## Sc4BiS2 (Pnma)
LDA results
density: 5.52 g/cm^3
decomposition energy ΔEd (compound minus competing phases): 19 meV atom⁻¹
DOS at EF: 0.68 per eV per atom

## CoAlO3 (P2_1/m)
r2SCAN+U+rVV10 results
density: 4.51 g/cm^3
decomposition energy ΔEd (compound minus competing phases): 174 meV atom⁻¹

## La3Pd4Zn4 (Immm)
PBEsol results
density: 8.42 g/cm^3
decomposition energy ΔEd (compound minus competing phases): -1 meV atom⁻¹
DOS at EF: 0.52 per eV per atom

## Nb36PdSi23 (Pmm2), spin-unpolarized
r²SCAN results
density: 7.11 g/cm^3
atomisation energy per atom: 6.41 eV/atom
DOS at EF: 0.551 per eV per atom

## Zr2Fe3Al (P6_3/mmc)
r2SCAN+rVV10 results
density: 6.89 g/cm^3
decomposition energy ΔEd (compound minus competing phases): -8 meV atom⁻¹
atomisation energy per atom: 5.39 eV/atom
DOS at EF: 0.57 per eV per atom

## Heusler Ni2TiIn
r²SCAN results
density: 8.33 g/cm^3
decomposition energy ΔEd (compound minus competing phases): 24 meV atom⁻¹
atomisation energy per atom: 4.45 eV/atom
DOS at EF: 0.87 per eV per atom

## Ca2In2S5 (P-3m1)
rev-vdW-DF2 results
density: 3.45 g/cm^3
decomposition energy ΔEd (compound minus competing phases): 31 meV atom⁻¹

## Y5AuTe4 (P-1)
r²SCAN results
density: 6.56 g/cm^3
decomposition energy ΔEd (compound minus competing phases): 3 meV atom⁻¹
atomisation energy per atom: 4.78 eV/atom
DOS at EF: 0.34 per eV per atom

## Ti4C3 (C2/m)
PBEsol results
density: 4.80 g/cm^3
decomposition energy ΔEd (compound minus competing phases): 94 meV atom⁻¹
DOS at EF: 0.37 per eV per atom

## Fe2TeO6 (P4_2/mnm)
r2SCAN+U results
density: 5.72 g/cm^3
decomposition energy ΔEd (compound minus competing phases): -97 meV atom⁻¹

## La2Au3Sb (Pmm2)
r2SCAN+rVV10 results
density: 10.84 g/cm^3
decomposition energy ΔEd (compound minus competing phases): 66 meV atom⁻¹
atomisation energy per atom: 4.72 eV/atom
DOS at EF: 0.44 per eV per atom

## BN (Fmm2)
r2SCAN+D4 results
density: 2.29 g/cm^3
decomposition energy ΔEd (compound minus competing phases): -1225 meV atom⁻¹
experiment: BN (hexagonal B12): density = 2.25 g/cm³ (X-ray density)

## AgNb2Te4 (C2/m)
PBEsol results
density: 7.86 g/cm^3
decomposition energy ΔEd (compound minus competing phases): 44 meV atom⁻¹
DOS at EF: 0.53 per eV per atom

## GdCo4B4 (P4_2/nmc)
r²SCAN results
density: 8.29 g/cm^3
decomposition energy ΔEd (compound minus competing phases): 22 meV atom⁻¹
atomisation energy per atom: 5.69 eV/atom
DOS at EF: 0.29 per eV per atom

## Y6CoTe2 (Amm2)
r²SCAN results
density: 5.81 g/cm^3
decomposition energy ΔEd (compound minus competing phases): 33 meV atom⁻¹
atomisation energy per atom: 4.49 eV/atom
DOS at EF: 0.79 per eV per atom

## Zr2SnSi3 (C2221)
r²SCAN results
density: 5.87 g/cm^3
decomposition energy ΔEd (compound minus competing phases): 223 meV atom⁻¹
atomisation energy per atom: 5.21 eV/atom
DOS at EF: 0.32 per eV per atom